SbRhF6 (#148) was studied in hybrid DFT (HSE06) (remark: doubtful: it relaxed to a cell whose proportions differ from the given one's by over 8%), where its heat of formation equals -2.0 eV per atom.